DFT results

monoclinic HfO2, niobium–oxygen defect pair (Nb_{Hf}–O_{i}), charge 0, spin 1/2, about C1 symmetry, nucleus: Nb with 7 O at 1.93 to 2.33 Å, part of the defect, 3.66 Å from the atom with the most spin by DD-PBE0 on HSE06 geometries (remark: transition-metal guests' couplings missed their lab check; this charge is never the stable one) → A_iso(⁹³Nb) 0.14 MHz, axial part (A∥ − A_iso)/2 of the niobium-93 hyperfine tensor 0.36 MHz